First-principles data

When three-coordinate F in the HfO2 layer of a HfO2 (3 nm)/SiO2 (1.6 nm) gate stack with an interface dipole of +0.2 V is calculated with DFT (PBEsol), the equivalent oxide thickness (EOT) is 2.28 nm.